nonpolar o-phase (Pbcn) Hf0.5Zr0.5O2 (011) film with 8 layers of metal ions and vacuum on both sides, indices in the a, b, c = 4.9, 5.7, 5.2 Å setting, Hf/Zr alternating plane by plane, adsorbate-free by r2SCAN+rVV10 (remark: not checked against measurements) → bond length averaged over cation layer 7 counting inward from the surface with the higher vacuum level E_vac 2.069 Å, bond length averaged over cation layer 8 counting inward from the surface with the higher vacuum level E_vac 2.024 Å
a free-standing (011) film of 8 cation layers cut from polar orthorhombic (Pca21) HfO2, polar axis c, with 2 × (OH⁻ added on the positive face and H⁺ added on the negative face) per 37 Å² cell by r2SCAN+rVV10 (remark: not checked against measurements; it may have no barrier to the lower form; only metastable) → average nearest-neighbour bond length in cation plane 7 starting from the polarisation's positive face 2.119 Å, average nearest-neighbour bond length in cation plane 8 starting from the polarisation's positive face 2.074 Å